Simulation summary

Formula	System	Functional	Remark	Result
Mo(OH)Cl4(a) → MoOCl4(a) + H(a) on the Mo(321) facet	-	harmonic transition-state theory on optB88-vdW//rev-vdW-DF2	the same calculation in rev-vdW-DF2 missed its lab check on barriers	log10 k_fwd (s⁻¹) at 200 °C 6.2; log10 k_fwd (s⁻¹) at 300 °C 7.5; log10 k_fwd (s⁻¹) at 400 °C 8.4; log₁₀(k_−1/s⁻¹), reverse step, per site with θ = 1 for each reacting adsorbate, T = 300 °C -3.1
reaction N2H4* → NH2NH* + H* on Ru(0001) precovered with 0.6 cymene per nm²	1.59 nm² cell, cymene: p-cymene	harmonic transition-state theory on rev-vdW-DF2	this method missed its lab check on clean surfaces' barriers	log10 k_fwd (s⁻¹) at 200 °C 6.5; log10 k_fwd (s⁻¹) at 300 °C 7.7; log10 k_fwd (s⁻¹) at 400 °C 8.6; log₁₀(k_−1/s⁻¹), reverse step, per site with θ = 1 for each reacting adsorbate, T = 300 °C 0.2
RhCl(CO)2* → Rh(CO)2* + Cl* on Rh(111) precovered with 7.9 CO/nm²	lateral cell area: 1.01 nm²	harmonic transition-state theory on rev-vdW-DF2	this method missed its lab check on clean surfaces' barriers; an adsorbed state may be short-lived; the barrier may be too high, as the path starts above the reactants' lowest state; the layer rearranges into a higher form than its reference, and a lower one may exist; may be too fast, as any rise to the separated fragments isn't counted	log10 k_fwd (s⁻¹) at 200 °C 8.1; log10 k_fwd (s⁻¹) at 300 °C 9.0; log10 k_fwd (s⁻¹) at 400 °C 9.7